With PBEsol on HSE06 geometries, we obtain for Al on Si's site next to Sn on Si's site in alpha-quartz SiO2 [P3221] (charge +1, spin 1, about C1 symmetry, nucleus: Al with 4 O at 1.67 to 1.81 Å, part of the defect, 1.81 Å from the atom with the most spin) (remark: HSE06, which gave the structure, may spread the hole too far; the isotropic part lacks core polarization) a ²⁷Al isotropic hyperfine coupling constant of -19.5 MHz and a ²⁷Al anisotropic hyperfine constant b (A∥ = a + 2b) of -0.19 MHz.

With r2SCAN-D4//ωB97X-D3(BJ), we obtain for gas-phase ligand exchange between HfH2Cl2 and SiH4 to form HfH3Cl and SiH3Cl (remark: not checked against measurements) a heat of reaction ΔH at 298 K of 137.9 kJ/mol.

With HSE06 on r2SCAN geometries, we obtain for an O atom (bonded to 2 In and 1 Ga; 2.77 Å from the defect) at an O vacancy with one H 2.1 Å away (charge -1; as H on metal; the missing O was bonded to 1 In and 2 Ga; the metals nearest to the vacant site are Ga at 1.4 Å, In at 1.7 Å, Ga at 2.5 Å, Ga at 3.4 Å and Ga at 3.4 Å) in a-InGaO (In:Ga = 1:1) (remark: such values missed their lab check; a learned potential made the glass; the structure isn't a minimum in HSE06; metals trap two of the electrons, and in HSE06 such forms are almost never as stable as charge +1) an oxygen-17 quadrupolar coupling C_Q of 6.62 MHz.

Calculations on the aqueous conversion of [Co(H3SiO4)2(H2O)4]⁺ (octahedral, singlet, ligand bound by 2 O, protonated at O ×6) to [Co(H3SiO4)2(H2O)4]⁺ (octahedral, quintet, ligand bound by 2 O, protonated at O ×6) (ligand, in any protonation state: silicate) with PBE0-D3(BJ)/SMD//B3LYP-D4 with no outer waters (remark: not checked against measurements) yield a standard Gibbs energy change at 25 °C of -32.9 kJ/mol.

With r²SCAN, we obtain for F on O's site next to a vacancy of Sc in cubic Sc2O3 [Ia-3] (charge -2, on the Sc site with 6 O at 2.12 Å) (remark: such values missed their lab check) a ΔEB(O 1s) relative to the perfect crystal (initial state, mean of 2 atoms 2.4 Å from the defect centre) of -1.02 eV, a ΔEB(O 1s) relative to the perfect crystal (initial state, mean of 2 atoms 2.8 Å from the defect centre) of -1.13 eV, an initial-state O 1s core-level binding-energy shift relative to the perfect crystal (single atom 3.2 Å from the defect center, lower value of the 2 inequivalent sites at that distance) of -0.36 eV, an O 1s BE(defective) − BE(pristine), initial state only, single atom, higher-valued of 2 kinds of site at 3.2 Å from the defect centre of -0.28 eV, an initial-state O 1s core-level binding-energy shift relative to the perfect crystal (single atom 3.4 Å from the defect center, lower value of the 2 inequivalent sites at that distance) of -0.44 eV and an O 1s BE(defective) − BE(pristine), initial state only, single atom, higher-valued of 2 kinds of site at 3.4 Å from the defect centre of -0.34 eV.

With r²SCAN, we obtain for a complex of Si incorporated on the Al sublattice and an interstitial H atom in α-aluminium oxide [#167] (spin magnetic moments of 0 and 1 μB in charge states +2 and +1, respectively) (remark: it has rearranged away from the named sites; one charge is never the lowest (negative U); the pair isn't bound at some charges) a mass-weighted atomic displacement between the relaxed +2 and +1 charge states of 2.18 amu^½ Å and a maximum ionic displacement between the +2 and +1 charge states of 1.02 Å.

Calculations on an N atom (bonded to N, and to N and Si of the surface) of intact adsorbed N2O on clean β-Si3N4(0001) surface (areal coverage of 0.67 per square nanometer) with PBEsol ΔSCF on r2SCAN+rVV10 geometries (remark: its lab check passed, but had no case like this; the surface is metastable, as it has a lower form; less sure, as electrons probably drifted into a level that the hole pulls down) yield a N 1s BE (vs. E_vac of the adsorbate-free surface, one-point calibration to experiment) of 407.34 eV and a XPS chemical shift of N 1s from the substrate component of 4.53 eV.

With r²SCAN, we obtain for an O atom (bonded to 2 Ga and 1 Zn; 2.85 Å from the defect) at an O vacancy (charge +2; the missing O was bonded to 1 Ga and 2 Zn; nearest metals Zn at 2.3 Å, Zn at 2.4 Å, Zn at 2.9 Å, Ga at 3.0 Å and Ga at 3.1 Å) in amorphous InGaZnO_x (In/Ga/Zn molar ratio 1/3/6) (remark: not checked against measurements; a learned potential made the glass; includes a lasting rearrangement of the glass; without the cell's charged background, about 0.2 eV higher per unit of positive charge; with the core hole its sign may differ) an initial-state contribution to the O 1s binding energy shift from the average over O atoms in the defect-free film of 0.12 eV and an O 1s binding energy shift in the initial-state approximation, relative to the same atom without the defect of 0.24 eV.